Computed values

According to HSE06, MgN3Zr2 in #62 has a density of states within about 0.4 eV of the Fermi level of 0.140 states/eV per atom. According to PBEsol, Mg2Rh in #140 has a density of states within about 0.4 eV of the Fermi level of 0.455 states/eV per atom. At the PBEsol level, neutral antisite hafnium on the tantalum sublattice (HfTa) in HfSi6TaZr in #3 (cell size N_atoms = 36) shows a density of states within about 0.4 eV of the Fermi level of 0.310 states/eV per atom. At the HISS level, a mercury substitutional on gold (HgAu) in AuInNi4 in #216 (1 of 4 replaced) (remark: not the ground state; doubtful) shows a density of states within about 0.4 eV of the Fermi level of 0.571 states/eV per atom.